Calculated properties

## interstitial Cl in amorphous In-Ga-Zn oxide (In:Ga:Zn = 4:1:1)
DD-PBE0 results
remark: a learned potential made the glass; not checked against measurements; a lower hop is often missed; one hop doesn't show how mobile it is
standard deviation over sites of the lowest single-hop barrier for Cl migration, charge -1: 0.46 eV